Simulation summary

crystal	case	theory	remark	result
gaseous Si(CH2Ph)(OMe)3	name: (benzyl)trimethoxysilane	G0W0@ωB97X-D3(BJ)//ωB97X-D3(BJ)	not checked against measurements	BE of occupied level 21 (levels counted from the highest, degeneracies grouped) 22.0 eV; BE of occupied level 22 (levels counted from the highest, degeneracies grouped) 22.5 eV; BE of occupied level 23 (levels counted from the highest, degeneracies grouped) 23.4 eV; BE of occupied level 24 (levels counted from the highest, degeneracies grouped) 24.1 eV; BE of occupied level 25 (levels counted from the highest, degeneracies grouped) 26.4 eV; BE of occupied level 26 (levels counted from the highest, degeneracies grouped) 30.8 eV
gaseous Si2H5(NiPr2)	name: (diisopropylamino)disilane	G0W0@ωB97X-D3(BJ)//ωB97X-D3(BJ)	not checked against measurements	BE of occupied level 21 (levels counted from the highest, degeneracies grouped) 22.4 eV; BE of occupied level 22 (levels counted from the highest, degeneracies grouped) 23.4 eV; BE of occupied level 23 (levels counted from the highest, degeneracies grouped) 25.0 eV; BE of occupied level 24 (levels counted from the highest, degeneracies grouped) 27.8 eV